{"compound": "AsInS", "space_group": "P2_1/m, #11", "method": "r²SCAN+rVV10", "volume [Å³/atom]": 22}
{"compound": "HfN4W2", "space_group": "Pmc2_1, #26", "method": "r2SCAN", "volume [Å³/atom]": 11}
{"compound": "AcIn3", "space_group": "P63/mmc", "method": "r²SCAN+rVV10", "volume [Å³/atom]": 29}
{"compound": "AgO6PbVZr", "space_group": "R3m, #160", "method": "r2SCAN", "volume [Å³/atom]": 13}